Formula, Case, Functional, Remark, "ΔE_seg (6th layer → top layer, Cl from the top-layer site lost as ½ Cl2(g)), negative when favorable [eV]"
Cl-terminated Ge(110), "neutral Al atom on Ge's site, surface supercell of 1.36 nm²", rev-vdW-DF2//r2SCAN+rVV10, r2SCAN+rVV10 missed its lab check; includes a rearrangement of the surface; includes the strain of a crowded layer, 0.65